Simulation summary

We ran transition-state theory on rev-vdW-DF2//r²SCAN+rVV10 (no better than guessing on published processes) on the initial uptake of tricarbonyl(trimethylenemethane)ruthenium after the inhibitor 3-hexyne (100 Pa; a layer with a one-molecule gap in each cell wherever it stays) on amorphous MoO3 (a proxy for native Mo oxide) versus amorphous SiO2 at OH coverages of 4.1 and 4.1 nm⁻² respectively (p_precursor = 10 Pa) (remark: this method missed its lab check on sticking probabilities; first steps on ideal surfaces, not a film's selectivity; one patch of a glass that a learned potential made; the limits are for a further step that takes 1 s or no time; the reference surface relaxed to a lower form; the slab has a lower form; this approach missed its lab check on selectivity; uptake on oxidised Mo is rough) and found that its lower limit of the base-10 logarithm of the rate of uptake on oxidised Mo relative to that on SiO2 at 250 °C is -0.1, its lower limit of the base-10 logarithm of the rate of uptake on oxidised Mo relative to that on SiO2 at 350 °C is -2.0, its upper limit of the base-10 logarithm of the uptake rate on oxidised molybdenum relative to SiO2 at 250 °C is 4.0 and its upper limit of the base-10 logarithm of the uptake rate on oxidised molybdenum relative to SiO2 at 350 °C is 5.6.